defect complex V_O + 2 F near the heterointerface of an amorphous HfO2 film on amorphous InGa3Zn2O8, 2.5 Å into the a-InGa3Zn2O8 from interface 1 by HSE (remark: one site in one model; shallow levels aren't counted) → only stable charge state within the gap of amorphous InGa3Zn2O8 0.00 e
V_O near the a-Al2O3/a-InGa3Zn2O8 interface, distance to interface 1 = 3.2 Å, in a-Al2O3, Al coordination number 4 by TASK (remark: one site in one model; shallow levels aren't counted; a lower structure may be missing) → only stable charge state within the gap of amorphous InGa3Zn2O8 2 e